DFT results

r²SCAN predicts that an aluminum-on-silicon substitution in yttrium rhodium silicide (YRh4Si2) [P42/mnm] (1 in 8) has a lattice constant a of 7.598 Å, a c-axis lattice parameter of 3.751 Å, a ⟨dNN⟩ (dopant site, 6-fold coordination) of 2.484 Å and a volume change per atom of 0.594 %.
r²SCAN predicts that a neutral interstitial nitrogen atom in intermetallic ZrTa2Nb3 [P4/mmm] (24-atom cell, from the pure elements) has an E_form of -3.7 eV.
r2SCAN+D3(BJ) gives magnesium iodide [P3m1] a calculated maximum bandgap in the neighbourhood of the Fermi energy of 4.057 eV and a calculated E_LUMO − E_HOMO of 4.057 eV.
HSE06+D3(BJ) gives the neutral sulfur vacancy (site 1 of 7) in W3VS7Se [Pm] (24-atom cell, from the pure elements) (remark: doubtful: it includes the strain energy of another functional's geometry) an E_form of 3.6 eV.
r2SCAN+rVV10 gives an antimony-on-sulfur substitution (site 1 of 3) in lanthanum nickel indium sulfide (La3NiInS7) [P63] (1 in 14) (remark: not the ground state) a calculated E_LUMO − E_HOMO of 0.000 eV.
PBEsol predicts that the neutral oxygen vacancy (site 4 of 4) in Na2SVO4F3 [P-1] (44-atom cell) has a calculated E_LUMO − E_HOMO of 0.000 eV.
PET-OMat-S (machine-learned potential) predicts that Pd3Au3Ag [P63/m] has an enthalpy of formation of -0.1 eV/atom.
HSE06 predicts that the neutral carbon vacancy (next to 6 Ta) in tantalum tungsten carbide (Ta2W3C5) [P-6m2] (40-atom cell) has a density of electronic states g(E) within roughly 0.4 eV on either side of the Fermi level of 0.275 states/eV per atom.
HSE06+D3 predicts that copper germanate [C2/m] (remark: not the ground state) has a maximum spin magnetic moment on a single atom of 0.740 Bohr magnetons.
MS-B86bl gives Ta2Sn3Se10 [P-3m1] a density of electronic states g(E) within roughly 0.4 eV on either side of the Fermi level of 0.272 states/eV per atom.
SCAN+rVV10 gives a rhenium-on-silicon substitution in silica [P6322] (1 in 12) (remark: doubtful: it includes the strain energy of another functional's geometry) a substitution energy E_sub of 8.9 eV.
PBEsol gives europium hydride bromide [P4/nmm] a polycrystalline shear modulus in the Voigt-Reuss-Hill approximation of 26.01 GPa, an E_Hill of 64.53 GPa, a C11 of 80.89 GPa and a C12 of 27.34 GPa.